Computed values

[r²SCAN] C1 La2 O7 Si1 [P1̄, triclinic]: electrons per atom (filled shells, C 2p) = 1.4, band centre from the valence band top (filled shells, C 2p) = -6.04 eV, electrons per atom (filled shells, O 2p) = 4.8, band centre from the valence band top (filled shells, O 2p) = -2.51 eV
[r²SCAN] Hf3 Sc1 Si4 [Pm, monoclinic]: formation energy = -0.85 eV per atom
[r²SCAN] Ga5 Rh2 Sr1 [Immm, orthorhombic]: field gradient Vzz (Sr) = 5.48 ×10²¹ V/m², field gradient's asymmetry (Sr) = 0.10, quadrupole coupling size (Sr) = 40.4 MHz, highest NQR line (Sr) = 6.73 MHz, field gradient Vzz (Rh) = -3.64 ×10²¹ V/m², field gradient's asymmetry (Rh) = 0.08
[r²SCAN] Ce1 Si1 Tc1 [Pnma, orthorhombic]: colour CIELAB (L*) = 79, colour CIELAB (a*) = 0.00, colour CIELAB (b*) = 2, colour CIELAB (C*) = 2